First-principles data

We ran r2SCANh on Sr23CuW7ReO48 (P-1) and found that its ρ is 6.19 g/cm³ and its energy above the convex hull of competing phases is 15 meV per atom.

When LiNb6N3S6 (P-31m) is calculated with r2SCAN, the formation energy per atom is -1.26 eV/atom.

When a neutral Nd vacancy in SrNd2Os3Si9 (Fmm2) is calculated with r2SCAN (remark: 4f moments left out), the change in net magnetic moment per vacancy is 0.00 μ_B.

We ran r2SCAN on the HgNbO3(211) surface (Pm-3m) (remark: perhaps lowered by a distortion) and found that its surface energy is 0.28 J m⁻².

We ran r2SCAN on TiMoN2 (Pmmn) and found that its ρ is 7.39 g/cm³, its energy above the convex hull of competing phases is 51 meV per atom, its crystal binding energy relative to isolated atoms is 6.17 eV/atom and its DOS at EF is 0.17 per eV per atom.

When La31SnO32Se8S16 (Cm) is calculated with HSE06, the calculated band-gap energy is 2.38 eV.

When the (001) surface of Ba4Ge3Bi (Amm2) is calculated with RPBE (remark: relaxed again to a volume 9% larger than its try's), the ΔE_N (RPBE) is -0.09 eV.

When RaTe (radium telluride) (Fm-3m) is calculated with r2SCAN+rVV10, the formation energy per atom is -1.99 eV/atom.

We ran r2SCAN+U+rVV10 on CuNb3O8 (P21/m) and found that its ρ is 4.33 g/cm³ and its energy above the convex hull of competing phases is 89 meV per atom.

We ran r2SCAN on the Ag4Au9(110) surface (Fm-3m) and found that its surface energy is 1.04 J m⁻².

We ran r2SCAN on the BeGeP2(120) surface (Pna2_1) and found that its surface energy is 0.97 J m⁻².

When CoMnO2 (R-3m) is calculated with r2SCAN, the magnetic moment is 0.00 μB per atom.

When Ca2CuGa3P4 (R3m) (elements: metals) is calculated with r2SCAN, the lowest antisite pair formation energy is 1.11 eV.

When La2CoSnO6 (P2_1/c) is calculated with r2SCAN+U, the bulk modulus K is 156 GPa.

We ran r2SCAN+rVV10 on Ca3GeO4(O2) (Cmc21) and found that its ρ is 3.69 g/cm³, its energy above the convex hull of competing phases is 81 meV per atom and its crystal binding energy relative to isolated atoms is 5.36 eV/atom.

We ran HSE06 on N3SO2F (Cc) and found that its calculated band-gap energy is 6.07 eV.

When Th2NiN (Cmcm) is calculated with LDA, the volume per atom is 18.5 Å³ per atom.

When Ba2Au2Ge (Cmcm) is calculated with r2SCAN, the ρ is 7.99 g/cm³, the energy above the convex hull of competing phases is 62 meV per atom, the crystal binding energy relative to isolated atoms is 3.67 eV/atom and the DOS at EF is 0.53 per eV per atom.

When the NaBa12Ag6(310) surface (Im-3) is calculated with r2SCAN, the surface energy is 0.41 J m⁻².

We ran HSE06 on Li4Sr3Mg2Sb2S4 (P-3m1) and found that its calculated band-gap energy is 1.81 eV.

We ran r2SCAN on Ti2Ge3Si (C2) and found that its formation energy per atom is -0.41 eV/atom.

We ran r2SCAN on Zr5Si4 (P6_3/mcm) and found that its formation energy per atom is -0.86 eV/atom. Experimentally, Zr5Si4 (P41212) has a formation enthalpy of -195.3 kcal/mol, or -0.941 eV/atom (298 K).

When LiMg11Zn4Te16 (I-42m) is calculated with r2SCAN, the elastic shear modulus is 10 GPa and the Young's modulus E is 28 GPa.

When AgCu2AsTe4 (I-42m) is calculated with r2SCAN, the elastic shear modulus is 19 GPa and the Young's modulus E is 50 GPa.